| formula | system | functional | remark | result |
|---|---|---|---|---|
| Ru(0001) (clean surface) | reaction Ru(EtCp)2 → C14H17Ru* + H* (by C-H scission; Ru(EtCp)2 = bis(ethylcyclopentadienyl)ruthenium) at a full inhibitor layer of iodoethane (bound by EtI → C2H4* + I* + ½ H2; 2.5 per nm²), less one molecule per cell,, 1.57 nm² cell | rev-vdW-DF2//r2SCAN+rVV10 | not checked against measurements | transition-state energy relative to the separated reactants -0.74 eV; ΔE‡ (from the adsorbed state) 0.25 eV; transition-state destabilization by the inhibitor (positive if raised), inhibited minus uninhibited surface at their respective best sites 1.10 eV; ΔE_rxn (separated reactants → adsorbed products) -1.53 eV |
| amorphous Si3N4 with 4.3 NH2 and 4.3 NH per nm² | reaction [C4H10N]H* + HfCp(NMe2)3 → [C4H10N]Hf(C5H5)(NMe2)2* + HNMe2 (HfCp(NMe2)3 = (cyclopentadienyl)tris(dimethylamido)hafnium) at a full inhibitor layer of butylamine (bound by BuNH2 → C4H11N*; 1.7 per nm²), less one molecule per cell,, 1.16 nm² cell | HSE06-D3(BJ)//r2SCAN+rVV10 | not checked against measurements; its edge-sharing tetrahedra may be unusually reactive; one patch of a glass that a learned potential made; the slab has a lower form | transition-state energy relative to the separated reactants -0.53 eV; ΔE‡ (from the adsorbed state) 0.74 eV; ΔE_rxn (separated reactants → adsorbed products) -0.84 eV; reaction energy from the separated reactants to the separated products -0.96 eV |